Simulation summary

* wurtzite AlN with Mg on 2.08% of the cation sites and O on 2.08% of the anion sites, zero external stress, random alloy modelled by one Al₄₇MgN₄₇O SQS: r2SCAN longitudinal sound speed along c at open circuit 11.10 km/s
* AlN (wurtzite), Yb content 8.33% of cation sites, zero external stress, random alloy modelled by one Al₄₄Yb₄N₄₈ SQS: PBEsol longitudinal sound speed along c at open circuit 9.11 km/s